Na2La2HgO5 (No. 166) / r²SCAN / formation energy -2.40 eV/atom